Computed values

[r2SCAN+U] monoclinic Mn4Cu3Li5O12 [C2/m, #12]: elastic shear modulus = 70 GPa, Young's modulus of elasticity = 177 GPa
[r2SCAN+U] monoclinic V4MnO5 [C2/m, #12]: elastic shear modulus = 96 GPa, Young's modulus of elasticity = 244 GPa
[r2SCAN] takedaite (Ca3B2O6): elastic shear modulus = 39 GPa, Young's modulus of elasticity = 103 GPa
[r2SCAN] cubic Ru2ScGe [Fm-3m, #225]: elastic shear modulus = 82.1 GPa, Young's modulus of elasticity = 217 GPa
[r2SCAN] NaSr2TcO6 [P21/c]: elastic shear modulus = 45 GPa, Young's modulus of elasticity = 116 GPa
[r2SCAN] LuCr4Si2 [Pnnm]: elastic shear modulus = 84 GPa, Young's modulus of elasticity = 195 GPa
[r2SCAN+U] NiAl3O5 [P2/m]: elastic shear modulus = 58 GPa, Young's modulus of elasticity = 154 GPa
[r2SCAN+rVV10] tetragonal CdNa4O3 [I-4m2, #119]: elastic shear modulus = 28 GPa, Young's modulus of elasticity = 73 GPa
[r2SCAN+U] orthorhombic MoInZnO4 [Imma, #74]: elastic shear modulus = 58 GPa, Young's modulus of elasticity = 155 GPa
[r2SCAN] trigonal Cd3Cu7Ni5Sc3 [P3m1, #156]: elastic shear modulus = 62 GPa, Young's modulus of elasticity = 163 GPa
[r2SCAN] monoclinic AlScB2O6 [C2/c, #15]: elastic shear modulus = 159 GPa, Young's modulus of elasticity = 389 GPa
[r2SCAN+rVV10] tetragonal CrTeI [I41md, #109]: elastic shear modulus = 19 GPa, Young's modulus of elasticity = 48 GPa
[r2SCAN+U] CuTiO3 [P1]: elastic shear modulus = 93 GPa, Young's modulus of elasticity = 241 GPa
[r2SCAN+rVV10] orthorhombic HgAgTlTe2 [Pnma, #62]: elastic shear modulus = 13 GPa, Young's modulus of elasticity = 34 GPa
[r2SCAN] monoclinic MoMnLiO4F [Cc, #9]: elastic shear modulus = 27 GPa, Young's modulus of elasticity = 70 GPa
[r2SCAN+U] triclinic CuLuO3 [P-1, #2]: elastic shear modulus = 67 GPa, Young's modulus of elasticity = 176 GPa
[r2SCAN+U] rhombohedral TcMnO3 [R3c, #161]: elastic shear modulus = 81 GPa, Young's modulus of elasticity = 215 GPa
[r2SCAN] rhombohedral RuInZn2O6 [R3, #146]: elastic shear modulus = 70 GPa, Young's modulus of elasticity = 187 GPa
[r2SCAN+U] monoclinic MnBiO3 [P21/c, #14]: elastic shear modulus = 61 GPa, Young's modulus of elasticity = 147 GPa
[r2SCAN+U] monoclinic W2YO6 [C2/m, #12]: elastic shear modulus = 54 GPa, Young's modulus of elasticity = 145 GPa
[r2SCAN+U] rhombohedral Cu3LiCs2F12 [R-3m, #166]: elastic shear modulus = 29 GPa, Young's modulus of elasticity = 74 GPa
[r2SCAN+U+rVV10] monoclinic TaFeO4 [P2/c, #13]: elastic shear modulus = 51 GPa, Young's modulus of elasticity = 127 GPa
[r2SCAN+U] CoFe3In3SnO12 [R3]: elastic shear modulus = 76 GPa, Young's modulus of elasticity = 202 GPa
[r2SCAN+rVV10] triclinic IrSi2O6 [P-1, #2]: elastic shear modulus = 29 GPa, Young's modulus of elasticity = 76 GPa
[r2SCAN] tetragonal Cu2BaO3 [I41/amd, #141]: elastic shear modulus = 24 GPa, Young's modulus of elasticity = 67 GPa
[r2SCAN] hexagonal Al2CrTi3N2 [P63/mmc, #194]: elastic shear modulus = 126 GPa, Young's modulus of elasticity = 296 GPa
[r2SCAN] tetragonal VScGe [I4/mmm, #139]: elastic shear modulus = 59 GPa, Young's modulus of elasticity = 148 GPa
[PBEsol] cubic Zn3Cu8Ti4Sc [Pm-3m, #221]: elastic shear modulus = 43 GPa, Young's modulus of elasticity = 118 GPa
[r2SCAN+rVV10] tetragonal Ba2OTe [P4/nmm, #129]: elastic shear modulus = 18 GPa, Young's modulus of elasticity = 47 GPa
[r2SCAN] tetragonal Zn4Mn4Ba3As4Te5 [P-4m2, #115]: elastic shear modulus = 25 GPa, Young's modulus of elasticity = 63 GPa
[r2SCAN] monoclinic Al9Mn3Y2Ca4 [C2/m, #12]: elastic shear modulus = 51 GPa, Young's modulus of elasticity = 120 GPa
[r2SCAN] cubic Sn8Mn16Nb7Ta [Fm-3m, #225]: elastic shear modulus = 48 GPa, Young's modulus of elasticity = 126 GPa